When wz-AlN:Zn,Si with 8.33% Zn and 8.33% Si as percentages of all cation sites ((0001) film, 0% epitaxial strain, one Al40Zn4Si4N48 SQS supercell, single-domain state) is calculated with GGA-PBEsol (remark: not checked against measurements), the piezoelectric constant e33 is 1.48 C/m², the piezoelectric constant e31 is -0.61 C/m², the piezoelectric constant e15 is -0.34 C/m² and the piezoelectric constant e31,f of a clamped film is -1.06 C/m².
When Al,Ga-codoped polar orthorhombic (Pca2_1) Hf0.5Zr0.5O2 with Al on 3.12% and Ga on 3.12% of the cation sites and compensating vacancies on 1.56% of the O sites (fully relaxed (zero stress), one Hf15Zr15AlGaO63 SQS realization, single ferroelectric domain, Voigt axes 1 ∥ long lattice vector and 3 ∥ P counted from fluorite) is calculated with DFT-LDA (remark: not checked against measurements), the piezoelectric constant e33 is -1.51 C/m², the piezoelectric constant e31 is -1.17 C/m², the piezoelectric constant e32 is -1.46 C/m², the piezoelectric constant e15 is -0.26 C/m² and the piezoelectric constant e24 is 1.01 C/m².
We ran HSE06 hybrid DFT on polar orthorhombic (Pca21) ZrO2 with La on 12.5% of the cation sites and compensating vacancies on 3.12% of the O sites (stress-free, one quasi-random Zr28La4O62 cell, single domain, axis 1 the long one and 3 along the polarization as counted from fluorite) (remark: not checked against measurements; the polar phase is strongly distorted; functionals disagree widely) and found that its piezoelectric constant e33 is -0.51 C/m².
We ran GGA-PBEsol on wz-AlN:B,Lu with 4.17% B and 4.17% Lu as percentages of all cation sites (unstressed single-domain crystal, disorder represented by a single Al44B2Lu2N48 quasirandom cell) (remark: not checked against measurements) and found that its piezoelectric constant e33 is 1.60 C/m², its piezoelectric constant e31 is -0.62 C/m², its piezoelectric constant e15 is -0.33 C/m² and its piezoelectric constant e31,f of a clamped film is -1.15 C/m².
When In,Nb-codoped polar orthorhombic HfO2 (Pca2₁) with 3.12% In and 3.12% Nb on the cation sites (fully relaxed (zero stress), one Hf30InNbO64 SQS realization, single ferroelectric domain, Voigt axes 1 ∥ long lattice vector and 3 ∥ P counted from fluorite) is calculated with GGA-PBEsol (remark: not checked against measurements), the piezoelectric constant e33 is -1.34 C/m², the piezoelectric constant e31 is -1.71 C/m², the piezoelectric constant e32 is -1.43 C/m², the piezoelectric constant e15 is -0.25 C/m² and the piezoelectric constant e24 is 0.69 C/m².
We ran r2SCAN meta-GGA on wurtzite GaN doped with 8.33% Lu on the cation sites ((0001) film, 0% epitaxial strain, one Ga44Lu4N48 SQS supercell, single-domain state) (remark: not checked against measurements) and found that its piezoelectric constant e33 is 0.97 C/m², its piezoelectric constant e31 is -0.45 C/m², its piezoelectric constant e15 is -0.27 C/m² and its piezoelectric constant e31,f of a clamped film is -0.75 C/m².
When polar orthorhombic HfO2 (space group 29) with a cation-site C fraction of 3.12% (fully relaxed (zero stress), one Hf31CO64 SQS realization, single ferroelectric domain, Voigt axes 1 ∥ long lattice vector and 3 ∥ P counted from fluorite) is calculated with r2SCAN meta-GGA (remark: not checked against measurements), the piezoelectric constant e33 is -0.97 C/m², the piezoelectric constant e31 is -1.68 C/m², the piezoelectric constant e32 is -1.31 C/m², the piezoelectric constant e15 is -0.28 C/m² and the piezoelectric constant e24 is 0.51 C/m².
When wurtzite GaN doped with 16.7% Sc on the cation sites ((0001) film, 0% epitaxial strain, one Ga40Sc8N48 SQS supercell, single-domain state) is calculated with GGA-PBEsol (remark: not checked against measurements), the piezoelectric constant e33 is 1.16 C/m², the piezoelectric constant e31 is -0.48 C/m², the piezoelectric constant e15 is -0.28 C/m² and the piezoelectric constant e31,f of a clamped film is -0.92 C/m².
When w-ZnO with 8.33% Se on the anion sublattice (relaxed lattice, Zn48O44Se4 simulation cell, single ferroelectric domain) is calculated with GGA-PBEsol (remark: not checked against measurements), the piezoelectric constant e33 is 1.22 C/m², the piezoelectric constant e31 is -0.56 C/m², the piezoelectric constant e15 is -0.45 C/m² and the piezoelectric constant e31,f of a clamped film is -1.15 C/m².
When La,Y-codoped polar orthorhombic (Pca2_1) HfO2 with La on 6.25% and Y on 6.25% of the cation sites and compensating vacancies on 3.12% of the O sites (fully relaxed (zero stress), one Hf28La2Y2O62 SQS realization, single ferroelectric domain, Voigt axes 1 ∥ long lattice vector and 3 ∥ P counted from fluorite) is calculated with GGA-PBEsol (remark: not checked against measurements), the piezoelectric constant e33 is -0.88 C/m², the piezoelectric constant e31 is -0.13 C/m², the piezoelectric constant e32 is -1.01 C/m², the piezoelectric constant e15 is 0.05 C/m² and the piezoelectric constant e24 is 0.86 C/m².
When wurtzite Al0.75Sc0.25N doped with 2.08% Lu on the cation sites (unstressed single-domain crystal, disorder represented by a single Al35Sc12LuN48 quasirandom cell) is calculated with r²SCAN+rVV10 (remark: not checked against measurements), the piezoelectric constant e33 is 2.24 C/m², the piezoelectric constant e31 is -0.71 C/m², the piezoelectric constant e15 is -0.28 C/m² and the piezoelectric constant e31,f of a clamped film is -1.90 C/m².
We ran DFT-LDA on polar orthorhombic (Pca21) HfO2 with Sn on 3.12% of the cation sites (stress-free, one quasi-random Hf31SnO64 cell, single domain, axis 1 the long one and 3 along the polarization as counted from fluorite) (remark: not checked against measurements) and found that its piezoelectric constant e33 is -1.53 C/m², its piezoelectric constant e31 is -1.39 C/m², its piezoelectric constant e32 is -1.38 C/m², its piezoelectric constant e15 is -0.19 C/m² and its piezoelectric constant e24 is 0.68 C/m².
We ran GGA-PBEsol on wurtzite GaN doped with 8.33% B on the cation sites ((0001) film, 0% epitaxial strain, one Ga44B4N48 SQS supercell, single-domain state) (remark: not checked against measurements) and found that its piezoelectric constant e33 is 0.62 C/m², its piezoelectric constant e31 is -0.39 C/m², its piezoelectric constant e15 is -0.26 C/m² and its piezoelectric constant e31,f of a clamped film is -0.54 C/m².
We ran DFT-LDA on polar orthorhombic Hf0.5Zr0.5O2 (S.G. 29, Pca21), 3.12% O site vacancies, uncompensated (fully relaxed (zero stress), one Hf16Zr16O62 SQS realization, single ferroelectric domain, Voigt axes 1 ∥ long lattice vector and 3 ∥ P counted from fluorite) (remark: not checked against measurements) and found that its piezoelectric constant e33 is -1.97 C/m², its piezoelectric constant e31 is -1.10 C/m², its piezoelectric constant e32 is -1.48 C/m², its piezoelectric constant e15 is -0.15 C/m² and its piezoelectric constant e24 is 0.73 C/m².
We ran r2SCAN meta-GGA on polar orthorhombic (Pca21) Hf0.5Zr0.5O2 with Y on 12.5% of the cation sites and compensating vacancies on 3.12% of the O sites ((111) film at +2% biaxial strain, one quasi-random Hf14Zr14Y4O62 cell, single domain, axis 1 the long one and 3 along the polarization as counted from fluorite) (remark: not checked against measurements; the polar phase is strongly distorted) and found that its piezoelectric constant e33 is -0.46 C/m², its piezoelectric constant e31 is -1.82 C/m², its piezoelectric constant e32 is -1.83 C/m², its piezoelectric constant e15 is -0.11 C/m² and its piezoelectric constant e24 is 1.05 C/m².
When wz-GaN:Ca,Ti with 8.33% Ca and 8.33% Ti as percentages of all cation sites ((0001) film, -2% epitaxial strain, one Ga40Ca4Ti4N48 SQS supercell, single-domain state) is calculated with r²SCAN+rVV10 (remark: not checked against measurements), the piezoelectric constant e33 is 0.84 C/m², the piezoelectric constant e31 is -0.49 C/m², the piezoelectric constant e15 is -0.43 C/m² and the piezoelectric constant e31,f of a clamped film is -0.78 C/m².
When wurtzite Al0.75Sc0.25N doped with 16.7% Ga on the cation sites ((0001) film, -1% epitaxial strain, one Al28Sc12Ga8N48 SQS supercell, single-domain state) is calculated with DFT-LDA (remark: not checked against measurements), the piezoelectric constant e33 is 1.88 C/m², the piezoelectric constant e31 is -0.75 C/m², the piezoelectric constant e15 is -0.38 C/m² and the piezoelectric constant e31,f of a clamped film is -1.69 C/m².
We ran r²SCAN+rVV10 on wurtzite Al0.67Sc0.33N doped with 8.33% Ga on the cation sites ((0001) film, +1% epitaxial strain, one Al28Sc16Ga4N48 SQS supercell, single-domain state) (remark: not checked against measurements) and found that its piezoelectric constant e33 is 2.84 C/m², its piezoelectric constant e31 is -0.71 C/m², its piezoelectric constant e15 is -0.18 C/m² and its piezoelectric constant e31,f of a clamped film is -2.70 C/m².
We ran DFT-LDA on polar orthorhombic (Pca21) Hf0.5Zr0.5O2 with Er on 6.25% of the cation sites and compensating vacancies on 1.56% of the O sites ((001) film at +2% biaxial strain, one quasi-random Hf15Zr15Er2O63 cell, single domain, axis 1 the long one and 3 along the polarization as counted from fluorite) (remark: not checked against measurements) and found that its piezoelectric constant e33 is -1.99 C/m², its piezoelectric constant e31 is -1.88 C/m², its piezoelectric constant e32 is -1.61 C/m², its piezoelectric constant e15 is -0.36 C/m² and its piezoelectric constant e24 is 0.56 C/m².
We ran DFT-LDA on polar Pca2₁ HfO2 containing Sr on 6.25% of cation sites together with compensating O-site vacancies on 3.12% of O sites ((001) layer strained biaxially by -2%, random alloy modelled by a single Hf30Sr2O62 SQS, no domain walls, long axis as 1 and polarization direction as 3, fluorite taken as the nonpolar reference) (remark: not checked against measurements) and found that its piezoelectric constant e33 is -1.12 C/m², its piezoelectric constant e31 is -0.60 C/m², its piezoelectric constant e32 is -1.71 C/m², its piezoelectric constant e15 is 0.02 C/m² and its piezoelectric constant e24 is 0.61 C/m².
When Gd,Sc-codoped polar orthorhombic (Pca2_1) ZrO2 with Gd on 3.12% and Sc on 3.12% of the cation sites and compensating vacancies on 1.56% of the O sites (fully relaxed (zero stress), one Zr30GdScO63 SQS realization, single ferroelectric domain, Voigt axes 1 ∥ long lattice vector and 3 ∥ P counted from fluorite) is calculated with r²SCAN+rVV10 (remark: not checked against measurements), the piezoelectric constant e33 is -1.49 C/m², the piezoelectric constant e31 is -1.36 C/m², the piezoelectric constant e32 is -1.67 C/m², the piezoelectric constant e15 is -0.20 C/m² and the piezoelectric constant e24 is 0.74 C/m².
We ran HSE06 hybrid DFT on polar orthorhombic HfO2 (space group 29) with a cation-site Si fraction of 6.25% (fully relaxed (zero stress), one Hf30Si2O64 SQS realization, single ferroelectric domain, Voigt axes 1 ∥ long lattice vector and 3 ∥ P counted from fluorite) (remark: not checked against measurements) and found that its piezoelectric constant e33 is -2.40 C/m², its piezoelectric constant e31 is -3.45 C/m², its piezoelectric constant e32 is -1.67 C/m², its piezoelectric constant e15 is -0.83 C/m² and its piezoelectric constant e24 is 0.46 C/m².
We ran HSE06 hybrid DFT on Y,Ta-codoped polar orthorhombic HfO2 (Pca2₁) with 3.12% Y and 3.12% Ta on the cation sites (fully relaxed (zero stress), one Hf30YTaO64 SQS realization, single ferroelectric domain, Voigt axes 1 ∥ long lattice vector and 3 ∥ P counted from fluorite) (remark: not checked against measurements) and found that its piezoelectric constant e33 is -1.32 C/m², its piezoelectric constant e31 is -1.97 C/m², its piezoelectric constant e32 is -1.43 C/m², its piezoelectric constant e15 is -0.32 C/m² and its piezoelectric constant e24 is 0.55 C/m².
We ran GGA-PBEsol on polar Pca2₁ orthorhombic ZrO2 (coherently strained (001) film, +3% biaxial, single ferroelectric domain, 1-axis long, 3-axis parallel to the fluorite-referenced polarization) (remark: not checked against measurements) and found that its piezoelectric constant e33 is -2.50 C/m², its piezoelectric constant e31 is -3.73 C/m², its piezoelectric constant e32 is -2.42 C/m², its piezoelectric constant e15 is -0.76 C/m² and its piezoelectric constant e24 is 0.48 C/m².